Simulation summary

Pt3LaB2 in P6/mmm | DFT-r2SCAN | theoretical density 14.05 g/cm^3 | E_hull (compound itself excluded from the hull) 268 meV per atom | atomization energy per atom 6.15 eV per atom | density of states at the Fermi energy 0.51 per eV per atom